Calculated properties

NiSi2 (space group Fm-3m), cubic fluorite, shear plane (111), shear direction [11-2], all other σij = 0
functional: RPBE
remark: the same calculation in r2SCAN missed its lab check
ideal shear strength (first maximum of the true stress): 10.9 GPa

AlAs (space group F-43m), sheared along [1-10] on (110), cell otherwise free to relax
functional: HSE06 on r²SCAN geometries
remark: the same calculation in r2SCAN missed its lab check; a rough estimate, from a coarse k-mesh; another distortion may set in much earlier
theoretical shear strength estimated at the r2SCAN peak-stress strain: 7.97 GPa

CW (space group P-6m2), WC-type, (0001)[1-100] shear under a constant hydrostatic pressure of 8 GPa, other stress components relaxed, stress and strain relative to the hydrostatic state
functional: DFT (r2SCAN)
remark: not checked against measurements
ideal shear strength (first maximum of the true stress): 39.3 GPa
shear strain (engineering) at peak stress: 15.7 %

Al2Cu (space group I4/mcm), C16 structure, (011)[11-1] shear, all other stress components relaxed
functional: DFT (r2SCAN)
remark: this method missed its lab check
ideal shear strength (first maximum of the true stress): 8.81 GPa
ideal-strength-to-shear-modulus ratio: 0.157